At the r2SCAN meta-GGA level, Si dopant at the fcc-Cu Σ7(111) twist GB (one solute atom per 1.16 nm²) (remark: this method missed its lab check) shows an E_seg at the most favorable segregation site, relative to a substitutional site in bulk Cu (negative if bound) of -0.12 eV.